## melt-quenched amorphous aluminum silicon calcium boron oxide (Al₀.₄₁Si₀.₂₆Ca₀.₂₄B₀.₀₉O₁.₅₁)
r²SCAN results
remark: a learned potential made the glass
static dielectric constant: 7.638

## a-Zr-P (23 at.% P, balance Zr)
r²SCAN results
remark: a learned potential made the glass; this method failed its lab check
total thermal conductivity (600 K): 8.54 W/(m K)

## amorphous As32Sb15Te29.7S23.3
HSE results
remark: a learned potential made the glass
calculated gap without tail states: 1.702 eV

## a-Co-Fe-B-P (34 at.% Fe, 22 at.% B and 5 at.% P, balance Co)
r²SCAN results
remark: a learned potential made the glass; this method failed its lab check
vibrational thermal conductivity at 300 K: 0.87 W/(m K)

## melt-quenched amorphous zinc indium tungsten oxide (Zn₀.₄₅In₀.₃₉W₀.₁₆O₁.₅₁₅)
r2SCAN with HSE06's shift results
remark: a learned potential made the glass
calculated Tauc gap: 3.042 eV
refractive index at 633 nm: 2.072

## amorphous Sb33Ge5Te62
r2SCAN+rVV10 results
remark: a learned potential made the glass
harmonic heat capacity (100 K): 0.171 J/(g K)
harmonic heat capacity (150 K): 0.187 J/(g K)
harmonic heat capacity (200 K): 0.194 J/(g K)
harmonic heat capacity (250 K): 0.197 J/(g K)
harmonic heat capacity (300 K): 0.199 J/(g K)
harmonic heat capacity (400 K): 0.200 J/(g K)

## melt-quenched amorphous hafnium tantalum oxide (Hf₀.₅₅Ta₀.₄₅O₂.₂₂₅)
r2SCAN+rVV10 results
remark: a learned potential made the glass
Cahill-Pohl minimum thermal conductivity at 300 K: 0.83 W/(m K)
Cahill-Pohl minimum thermal conductivity at high temperature: 0.91 W/(m K)
longitudinal speed of sound: 4.36 km/s
transverse speed of sound: 2.29 km/s

## melt-quenched amorphous lanthanum hafnium zirconium oxide (La₀.₆₄Hf₀.₃Zr₀.₀₆O₁.₆₈)
r²SCAN results
remark: a learned potential made the glass
static dielectric constant: 24.868

## melt-quenched amorphous La₂Hf₂O₇, hafnium-site molybdenum (MoHf), average over sites
r²SCAN results
remark: the same calculation in HSE06 failed its lab check; a learned potential made the glass
transition level above valence band (+2/+1): 1.77 eV
transition level above valence band (+1/0): 2.42 eV
transition level above valence band (0/-1): 2.96 eV

## melt-quenched amorphous titanium hafnium lutetium oxide (Ti₀.₆₂Hf₀.₂₄Lu₀.₁₄O₁.₉₃)
r2SCAN+rVV10 results
remark: a learned potential made the glass
harmonic heat capacity (100 K): 0.161 J/(g K)
harmonic heat capacity (150 K): 0.254 J/(g K)
harmonic heat capacity (200 K): 0.328 J/(g K)
harmonic heat capacity (250 K): 0.383 J/(g K)
harmonic heat capacity (300 K): 0.424 J/(g K)
harmonic heat capacity (400 K): 0.476 J/(g K)

## amorphous Si55Al27B11Ti7 oxide
r2SCAN+rVV10 results
remark: a learned potential made the glass; the cells have voids; this method failed its lab check; its conductivities tend to be low
Allen-Feldman thermal conductivity at 300 K: 0.891 W/(m K)
thermal diffusivity at 300 K: 0.479 mm²/s

## melt-quenched amorphous germanium niobium silicon oxide (Ge₀.₄₄Nb₀.₃₂Si₀.₂₄O₂.₁₆)
r2SCAN+rVV10 results
remark: a learned potential made the glass; the cells have voids
electronic dielectric constant: 2.94
static dielectric constant: 8.05